Relaxed structures from a DFT study of interstitial Mn at the 90° Shockley partial in Si (Fd-3m)

They can include metastable forms and reference structures, such as a clean host or a free molecule. Learned potentials proposed many of the starting structures, and made any amorphous part.

The defect in the dipole's cell (MnSi576, charge +2, net moment 5 μB), relaxed in r2SCAN:
577
Lattice="18.8602 -18.9094 0.0129 21.0645 18.9094 -0.0214 0 0 15.3992" pbc="T T T"
Si 19.647 -16.151 0.021
Si 21.834 -15.347 0.019
Si 15.076 -12.989 0.018
Si 21.74 -12.991 0.014
Si 17.298 -12.198 0.018
Si 23.925 -12.162 0.012
Si 10.55 -9.859 0.016
Si 17.264 -9.834 0.013
Si 23.898 -9.821 0.009
Si 19.49 -9.051 0.012
Si 19.518 -6.691 0.012
Si 26.124 -6.702 0.001
Si 8.259 -5.882 0.01
Si 15.071 -5.895 0.006
Si 21.746 -5.903 0.009
Si 28.337 -5.939 0.023
Si 28.377 -3.593 0.035
Si 15.167 -3.529 0.004
Si 21.848 -3.545 0.009
Si 3.683 -2.759 0.02
Si 17.441 -2.756 0.005
Si 24.084 -2.756 0.002
Si 17.736 -0.407 0.014
Si 1.087 0.396 0.032
Si 19.974 0.399 -0.003
Si 20.255 2.748 0.006
Si 34.025 2.708 0.025
Si 7.34 2.789 0.001
Si 13.744 2.894 0.016
Si 22.504 3.546 0.007
Si 15.953 3.605 0.007
Si 36.233 3.558 0.008
Si 29.362 5.837 0.019
Si 16.014 5.939 0.009
Si 22.613 5.903 0.004
Si 31.609 6.647 0.005
Si 18.224 6.71 0.003
Si 24.856 6.681 0.009
Si 24.891 9.047 0.003
Si 11.642 9.058 -0.009
Si 18.247 9.056 0.005
Si 13.848 9.821 0.023
Si 20.455 9.847 -0.001
Si 27.126 9.828 0.014
Si 20.424 12.202 -0.003
Si 27.104 12.204 0.001
Si 16.02 12.936 -0.013
Si 22.632 12.992 -0.005
Si 22.54 15.351 -0.006
Si 18.108 16.128 -0.01
Si 3.353 -0.401 0.081
Si 7.63 0.427 0.072
Si 29.305 3.439 0.07
Si 13.826 12.154 0.056
Si 30.593 -2.873 0.153
Si 13.349 0.612 0.263
Si 31.148 -0.649 0.715
Si 11.136 0.615 1.254
Si 33.359 -0.614 1.672
Si 11.72 -3.423 1.806
Si 10.579 2.866 1.76
Si 16.33 -16.146 1.944
Si 18.53 -15.342 1.944
Si 18.426 -12.986 1.939
Si 25.024 -12.961 1.923
Si 13.9 -12.249 1.94
Si 20.634 -12.197 1.937
Si 13.895 -9.857 1.93
Si 20.598 -9.841 1.933
Si 27.186 -9.822 1.907
Si 16.135 -9.06 1.94
Si 29.404 -9.1 1.925
Si 9.431 -9.039 1.943
Si 22.806 -9.044 1.935
Si 29.398 -6.781 1.933
Si 16.167 -6.684 1.941
Si 22.832 -6.694 1.933
Si 9.436 -6.635 1.93
Si 18.414 -5.907 1.938
Si 25.047 -5.913 1.926
Si 11.688 -5.822 1.869
Si 25.134 -3.562 1.929
Si 4.836 -3.536 1.949
Si 18.516 -3.543 1.94
Si 33.753 -2.905 1.931
Si 20.767 -2.752 1.931
Si 14.057 -2.701 1.908
Si 21.041 -0.401 1.914
Si 27.603 -0.436 1.889
Si 23.312 0.391 1.867
Si 37.712 0.404 1.916
Si 23.614 2.739 1.919
Si 4.077 2.759 1.934
Si 16.965 2.756 1.937
Si 32.733 3.393 1.934
Si 19.191 3.547 1.934
Si 25.905 3.495 1.921
Si 6.228 3.607 1.905
Si 12.712 3.728 1.921
Si 32.725 5.807 1.923
Si 19.295 5.902 1.93
Si 25.984 5.87 1.922
Si 12.734 6.036 1.931
Si 14.949 6.737 1.934
Si 21.518 6.697 1.929
Si 8.342 6.765 1.862
Si 28.267 9.03 1.936
Si 14.953 9.064 1.944
Si 21.554 9.057 1.927
Si 17.151 9.846 1.928
Si 23.779 9.845 1.926
Si 17.118 12.189 1.927
Si 23.756 12.21 1.924
Si 19.31 12.985 1.922
Si 25.979 13.006 1.926
Si 19.215 15.335 1.916
Si 21.399 16.141 1.915
Si 21.083 18.498 1.925
Si 31.591 -6.019 2.018
Si 27.351 -2.792 1.96
Si 7.058 -2.707 1.957
Si 14.529 -0.373 2.01
Si 4.481 0.413 2.002
Si 16.747 0.402 1.962
Si 30.389 2.641 2.031
Si 28.245 6.63 1.961
Si 31.579 -3.694 2.09
Si 6.793 -0.341 2.107
Si 29.795 0.342 2.328
Si 11.234 -0.342 3.462
Si 34.266 0.342 3.684
Si 9.469 3.681 3.695
Si 26.088 -9.074 3.839
Si 12.777 -9.028 3.846
Si 26.089 -6.747 3.85
Si 12.793 -6.628 3.824
Si 24.07 -2.762 3.848
Si 10.66 -2.649 3.754
Si 24.29 -0.408 3.825
Si 36.574 -0.421 3.785
Si 1.103 0.404 3.846
Si 26.506 0.369 3.779
Si 33.995 2.706 3.827
Si 13.685 2.782 3.828
Si 22.52 3.541 3.846
Si 36.216 3.538 3.835
Si 22.626 5.904 3.847
Si 9.45 6.006 3.764
Si 24.872 6.685 3.844
Si 24.909 9.06 3.846
Si 20.414 12.192 3.848
Si 27.148 12.251 3.846
Si 22.62 12.983 3.846
Si 22.521 15.339 3.84
Si 18.113 16.142 3.838
Si 19.649 -16.147 3.869
Si 21.835 -15.342 3.87
Si 15.07 -13.006 3.858
Si 21.735 -12.992 3.862
Si 17.293 -12.21 3.861
Si 23.927 -12.196 3.857
Si 10.549 -9.866 3.862
Si 23.889 -9.853 3.855
Si 17.264 -9.846 3.859
Si 19.489 -9.06 3.858
Si 19.52 -6.7 3.857
Si 28.304 -6.048 3.853
Si 15.055 -5.868 3.864
Si 21.744 -5.906 3.856
Si 8.323 -5.804 3.864
Si 28.327 -3.741 3.863
Si 21.844 -3.551 3.852
Si 34.824 -3.617 3.882
Si 15.127 -3.492 3.87
Si 8.312 -3.389 3.854
Si 3.656 -2.768 3.864
Si 17.421 -2.742 3.867
Si 3.335 -0.408 3.87
Si 17.722 -0.393 3.923
Si 13.43 0.425 3.902
Si 19.994 0.397 3.874
Si 20.27 2.748 3.855
Si 26.98 2.696 3.876
Si 7.295 2.891 3.856
Si 15.901 3.553 3.857
Si 29.357 5.824 3.913
Si 15.991 5.905 3.859
Si 31.607 6.639 3.854
Si 18.206 6.689 3.853
Si 11.642 6.77 3.852
Si 18.236 9.04 3.851
Si 11.637 9.09 3.858
Si 13.855 9.812 3.876
Si 20.444 9.837 3.851
Si 27.149 9.858 3.854
Si 13.842 12.135 3.908
Si 16.02 12.951 3.862
Si 30.461 -2.878 4.019
Si 29.313 3.427 3.97
Si 7.704 0.602 4.123
Si 29.902 -0.631 4.526
Si 9.907 0.606 5.124
Si 27.692 -0.622 5.52
Si 10.445 2.85 5.628
Si 11.71 -3.433 5.739
Si 33.417 -0.438 5.711
Si 37.701 0.396 5.704
Si 8.357 6.745 5.714
Si 21.106 18.507 5.743
Si 16.305 -16.155 5.783
Si 18.512 -15.354 5.792
Si 18.416 -12.996 5.789
Si 25.023 -12.946 5.796
Si 13.944 -12.2 5.781
Si 20.625 -12.207 5.788
Si 20.587 -9.852 5.786
Si 13.917 -9.825 5.769
Si 27.193 -9.832 5.759
Si 22.795 -9.062 5.78
Si 29.398 -9.07 5.794
Si 9.429 -9.046 5.788
Si 16.153 -9.045 5.781
Si 16.181 -6.678 5.778
Si 22.814 -6.716 5.781
Si 29.395 -6.748 5.8
Si 9.435 -6.645 5.786
Si 31.6 -6.01 5.841
Si 18.425 -5.905 5.781
Si 25.024 -5.948 5.775
Si 11.682 -5.831 5.763
Si 4.82 -3.554 5.779
Si 25.083 -3.614 5.776
Si 18.53 -3.547 5.779
Si 27.292 -2.903 5.765
Si 20.78 -2.752 5.779
Si 33.704 -2.799 5.781
Si 7.028 -2.71 5.77
Si 14.018 -2.695 5.818
Si 21.062 -0.403 5.792
Si 4.318 0.407 5.821
Si 16.588 0.407 5.846
Si 23.301 0.403 5.773
Si 16.953 2.749 5.784
Si 4.081 2.771 5.782
Si 23.596 2.752 5.781
Si 19.187 3.54 5.776
Si 25.869 3.529 5.777
Si 32.861 3.518 5.778
Si 6.237 3.629 5.8
Si 12.658 3.582 5.754
Si 12.702 5.927 5.762
Si 19.293 5.899 5.776
Si 25.969 5.894 5.78
Si 32.789 5.889 5.771
Si 14.914 6.694 5.784
Si 21.52 6.688 5.773
Si 28.224 6.665 5.804
Si 14.936 9.033 5.798
Si 21.554 9.048 5.773
Si 28.259 9.051 5.787
Si 17.142 9.817 5.778
Si 23.779 9.833 5.772
Si 17.121 12.159 5.775
Si 23.751 12.198 5.767
Si 19.306 12.984 5.771
Si 25.972 12.991 5.769
Si 19.22 15.341 5.764
Si 21.406 16.145 5.766
Si 31.581 -3.687 5.887
Si 6.527 -0.376 5.883
Si 14.265 -0.334 5.947
Si 30.644 2.678 5.866
Si 31.235 0.375 6.146
Si 9.814 -0.374 7.309
Si 26.775 0.329 7.532
Si 10.409 -2.681 7.596
Si 24.447 -0.416 7.643
Si 34.523 0.375 7.597
Si 9.465 3.674 7.587
Si 9.441 5.997 7.641
Si 19.646 -16.151 7.715
Si 21.834 -15.348 7.718
Si 15.076 -12.989 7.71
Si 21.74 -12.991 7.713
Si 17.298 -12.198 7.715
Si 23.925 -12.163 7.712
Si 10.551 -9.859 7.717
Si 17.264 -9.834 7.711
Si 23.898 -9.821 7.708
Si 19.49 -9.051 7.711
Si 12.787 -9.049 7.696
Si 26.106 -9.043 7.685
Si 12.815 -6.664 7.675
Si 19.518 -6.691 7.711
Si 26.123 -6.703 7.699
Si 8.259 -5.883 7.709
Si 15.071 -5.895 7.705
Si 21.746 -5.904 7.708
Si 28.337 -5.941 7.721
Si 28.376 -3.595 7.725
Si 34.809 -3.628 7.684
Si 8.186 -3.509 7.698
Si 15.168 -3.529 7.704
Si 21.848 -3.545 7.708
Si 3.683 -2.759 7.719
Si 17.441 -2.756 7.704
Si 24.083 -2.757 7.698
Si 17.737 -0.407 7.713
Si 36.729 -0.418 7.659
Si 1.086 0.396 7.727
Si 19.975 0.399 7.695
Si 20.256 2.748 7.706
Si 27.014 2.689 7.666
Si 34.028 2.704 7.697
Si 7.34 2.789 7.7
Si 13.743 2.894 7.716
Si 29.32 3.44 7.697
Si 22.506 3.545 7.704
Si 15.952 3.605 7.706
Si 36.234 3.558 7.7
Si 29.362 5.839 7.719
Si 16.014 5.94 7.708
Si 22.614 5.903 7.703
Si 31.61 6.647 7.692
Si 11.646 6.737 7.682
Si 18.224 6.71 7.702
Si 24.857 6.68 7.705
Si 24.891 9.046 7.702
Si 11.642 9.059 7.69
Si 18.247 9.056 7.704
Si 13.848 9.82 7.723
Si 20.455 9.847 7.698
Si 27.126 9.828 7.713
Si 20.424 12.202 7.694
Si 27.104 12.204 7.701
Si 16.018 12.943 7.691
Si 22.632 12.993 7.694
Si 22.54 15.351 7.691
Si 18.108 16.129 7.686
Si 30.591 -2.872 7.844
Si 3.352 -0.4 7.781
Si 7.63 0.427 7.771
Si 13.827 12.153 7.753
Si 13.349 0.612 7.962
Si 31.124 -0.622 8.317
Si 11.135 0.615 8.954
Si 33.324 -0.601 9.346
Si 11.72 -3.423 9.505
Si 10.578 2.866 9.459
Si 16.34 -16.147 9.627
Si 18.539 -15.34 9.642
Si 18.428 -12.985 9.636
Si 25.025 -12.96 9.622
Si 13.904 -12.251 9.634
Si 20.635 -12.196 9.636
Si 13.893 -9.856 9.629
Si 20.598 -9.841 9.632
Si 27.186 -9.822 9.606
Si 16.135 -9.062 9.638
Si 29.404 -9.101 9.625
Si 9.43 -9.037 9.641
Si 22.807 -9.044 9.634
Si 29.398 -6.78 9.631
Si 16.166 -6.685 9.641
Si 22.831 -6.694 9.632
Si 9.435 -6.633 9.629
Si 18.414 -5.908 9.637
Si 25.047 -5.916 9.625
Si 11.687 -5.822 9.568
Si 25.128 -3.564 9.627
Si 4.836 -3.536 9.648
Si 18.516 -3.544 9.64
Si 33.743 -2.894 9.632
Si 20.767 -2.753 9.63
Si 14.057 -2.701 9.608
Si 21.041 -0.401 9.613
Si 27.562 -0.446 9.596
Si 23.313 0.39 9.563
Si 37.722 0.405 9.6
Si 23.614 2.739 9.618
Si 4.078 2.759 9.633
Si 16.965 2.755 9.636
Si 32.752 3.403 9.612
Si 19.191 3.547 9.632
Si 25.906 3.496 9.611
Si 6.229 3.607 9.604
Si 12.712 3.728 9.621
Si 32.718 5.826 9.627
Si 19.295 5.902 9.628
Si 25.982 5.871 9.62
Si 12.734 6.036 9.63
Si 14.949 6.736 9.634
Si 21.518 6.698 9.627
Si 8.343 6.765 9.562
Si 28.267 9.032 9.637
Si 14.953 9.064 9.644
Si 21.554 9.057 9.626
Si 17.152 9.845 9.628
Si 23.779 9.845 9.625
Si 17.119 12.188 9.625
Si 23.757 12.21 9.622
Si 19.311 12.982 9.621
Si 25.98 13.007 9.625
Si 19.218 15.332 9.607
Si 21.402 16.139 9.615
Si 21.092 18.496 9.626
Si 31.592 -6.022 9.716
Si 27.35 -2.806 9.657
Si 7.059 -2.707 9.656
Si 14.529 -0.373 9.709
Si 4.482 0.413 9.7
Si 16.746 0.402 9.661
Si 30.353 2.67 9.709
Si 28.243 6.63 9.655
Si 31.576 -3.697 9.774
Si 6.794 -0.34 9.807
Si 29.781 0.319 9.964
Si 11.234 -0.342 11.161
Si 34.303 0.322 11.377
Si 9.469 3.682 11.394
Si 26.089 -9.073 11.539
Si 12.778 -9.027 11.547
Si 12.793 -6.627 11.524
Si 24.07 -2.764 11.549
Si 10.66 -2.648 11.453
Si 24.276 -0.411 11.527
Si 36.628 -0.435 11.486
Si 1.108 0.405 11.546
Si 26.492 0.376 11.486
Mn 31.801 1.264 11.514
Si 34.029 2.738 11.529
Si 13.684 2.782 11.527
Si 22.518 3.542 11.543
Si 36.269 3.546 11.536
Si 22.624 5.905 11.546
Si 9.45 6.006 11.463
Si 24.87 6.686 11.543
Si 18.237 9.038 11.549
Si 24.908 9.061 11.545
Si 20.416 12.191 11.547
Si 27.147 12.253 11.546
Si 22.622 12.982 11.545
Si 22.523 15.338 11.54
Si 18.118 16.125 11.537
Si 19.654 -16.147 11.568
Si 21.839 -15.341 11.57
Si 15.068 -12.998 11.558
Si 21.737 -12.992 11.562
Si 17.298 -12.212 11.561
Si 23.929 -12.195 11.557
Si 10.547 -9.857 11.563
Si 23.89 -9.852 11.555
Si 17.263 -9.847 11.559
Si 19.49 -9.061 11.558
Si 19.519 -6.701 11.557
Si 26.09 -6.746 11.55
Si 28.306 -6.049 11.554
Si 15.055 -5.869 11.564
Si 21.744 -5.908 11.556
Si 8.322 -5.803 11.563
Si 28.324 -3.742 11.565
Si 21.842 -3.553 11.552
Si 34.82 -3.615 11.575
Si 15.127 -3.492 11.569
Si 8.312 -3.388 11.554
Si 3.658 -2.768 11.564
Si 17.42 -2.743 11.566
Si 3.34 -0.408 11.57
Si 17.721 -0.393 11.621
Si 13.43 0.425 11.601
Si 19.992 0.397 11.572
Si 20.268 2.748 11.554
Si 26.96 2.699 11.578
Si 7.296 2.891 11.556
Si 15.901 3.553 11.557
Si 29.355 5.837 11.614
Si 15.991 5.905 11.558
Si 31.603 6.649 11.557
Si 18.206 6.688 11.552
Si 11.642 6.77 11.551
Si 11.638 9.09 11.558
Si 13.856 9.812 11.576
Si 20.444 9.836 11.551
Si 27.148 9.86 11.553
Si 13.841 12.135 11.607
Si 16.02 12.949 11.56
Si 30.466 -2.896 11.709
Si 29.296 3.431 11.678
Si 7.704 0.602 11.823
Si 29.889 -0.657 12.228
Si 9.908 0.606 12.823
Si 27.668 -0.605 13.233
Si 10.445 2.85 13.327
Si 11.71 -3.433 13.438
Si 33.422 -0.445 13.424
Si 37.712 0.397 13.418
Si 8.357 6.745 13.414
Si 21.116 18.504 13.443
Si 16.315 -16.157 13.501
Si 18.522 -15.352 13.492
Si 18.418 -12.994 13.491
Si 25.024 -12.946 13.496
Si 13.945 -12.203 13.487
Si 20.627 -12.206 13.488
Si 20.589 -9.851 13.486
Si 13.915 -9.826 13.47
Si 27.193 -9.831 13.459
Si 22.797 -9.06 13.48
Si 29.399 -9.071 13.494
Si 9.427 -9.043 13.491
Si 16.152 -9.047 13.482
Si 16.179 -6.68 13.478
Si 22.816 -6.713 13.482
Si 29.394 -6.749 13.502
Si 9.434 -6.642 13.486
Si 31.6 -6.012 13.54
Si 18.425 -5.906 13.481
Si 25.028 -5.944 13.476
Si 11.681 -5.83 13.463
Si 4.821 -3.553 13.48
Si 25.086 -3.607 13.478
Si 18.529 -3.547 13.479
Si 27.301 -2.898 13.47
Si 20.779 -2.752 13.479
Si 33.703 -2.812 13.478
Si 7.029 -2.709 13.47
Si 14.018 -2.695 13.518
Si 21.056 -0.403 13.491
Si 4.32 0.407 13.522
Si 16.587 0.407 13.545
Si 23.293 0.404 13.475
Si 16.953 2.749 13.484
Si 4.082 2.771 13.483
Si 23.589 2.753 13.48
Si 19.187 3.54 13.476
Si 25.86 3.534 13.485
Si 32.866 3.522 13.502
Si 6.238 3.629 13.5
Si 12.658 3.582 13.454
Si 12.702 5.927 13.461
Si 19.293 5.898 13.476
Si 25.965 5.898 13.479
Si 32.782 5.901 13.472
Si 14.914 6.693 13.483
Si 21.52 6.688 13.473
Si 28.22 6.666 13.51
Si 14.936 9.033 13.498
Si 21.554 9.048 13.473
Si 28.257 9.053 13.485
Si 17.143 9.814 13.475
Si 23.779 9.833 13.472
Si 17.122 12.156 13.472
Si 23.752 12.198 13.468
Si 19.308 12.981 13.471
Si 25.972 12.992 13.469
Si 19.223 15.337 13.471
Si 21.41 16.142 13.466
Si 31.576 -3.688 13.592
Si 6.529 -0.375 13.583
Si 14.265 -0.334 13.647
Si 30.628 2.693 13.604
Si 31.203 0.335 13.92
Si 9.814 -0.374 15.009
Si 10.409 -2.681 15.296
Si 24.439 -0.415 15.341
Si 26.761 0.335 15.253
Si 34.522 0.379 15.308
Si 9.465 3.674 15.287
Si 9.441 5.996 15.341
Si 12.786 -9.05 15.398
Si 26.106 -9.042 15.385
Si 12.815 -6.664 15.374
Si 34.812 -3.637 15.386
Si 8.186 -3.509 15.398
Si 36.729 -0.418 15.365
Si 27.005 2.692 15.368
Si 11.646 6.737 15.382
